## Ba₂LaRuO₆ (R3̄), neutral Ba monovacancy (V_{Ba}), 30-atom supercell, referenced to the pure elements
vdW-DF-cx results
remark: not the ground state; doubtful: it includes the strain energy of another functional's geometry
formation energy: 7.61 eV

## Ba₃Zn₄Si₄ (Immm), neutral Zn monovacancy (V_{Zn}) (3-fold site), 33-atom supercell, referenced to the pure elements
DFT (PBEsol) results
formation energy: 1.26 eV

## ZrMnRh₂ (P4/mmm), neutral B in an interstitial position (Bᵢ), 32-atom supercell, referenced to the pure elements
DFT (PBEsol) results
remark: not the ground state
formation energy: -0.53 eV

## Si7C4Ge3 (P1), neutral Si vacancy (site 5 of 7), 28-atom cell, from the pure elements
HSE06 hybrid DFT results
remark: doubtful: it includes the strain energy of another functional's geometry
formation energy: 1.38 eV

## TaV₅C₆ (C2/m), neutral vanadium monovacancy (v_{V}) (site 3 of 3), 36-atom supercell, referenced to the pure elements
DFT (PBEsol) results
formation energy: 4.98 eV

## YLu2TaO7 (Cmcm), neutral Y vacancy, 44-atom cell, from the pure elements
r2SCAN meta-GGA results
formation energy: 14.50 eV

## HfZrAu2Ge4 (P4mm), neutral Au-on-Hf antisite, 32-atom cell, from the pure elements
DFT (PBEsol) results
formation energy: 2.98 eV

## La₆YAl (P4/mmm), neutral Al monovacancy (V_{Al}), 32-atom supercell, referenced to the pure elements
r2SCAN meta-GGA results
formation energy: 2.34 eV

## Sc5ZrIn4 (P4/mmm), neutral In-on-Sc antisite (site 3 of 3), 40-atom cell, from the pure elements
r2SCAN+D3(BJ) results
formation energy: -0.15 eV

## Sc₃Bi₂Se (C2/m), neutral Bi monovacancy (V_{Bi}) (site 2 of 3), 36-atom supercell, referenced to the pure elements
DFT (PBEsol) results
formation energy: 2.45 eV

## ZrGe4SiN8 (R3m), neutral N vacancy (next to 3 Ge and 1 Si), 28-atom cell, from the pure elements
SevenNet-l3i5 (machine-learned potential) results
formation energy: 1.84 eV

## FeCoSi (P6̄2m), neutral Fe-on-Co antisite (Fe_{Co}), 27-atom supercell, referenced to the pure elements
DFT-LDA results
remark: doubtful: it includes the strain energy of another functional's geometry
formation energy: 0.15 eV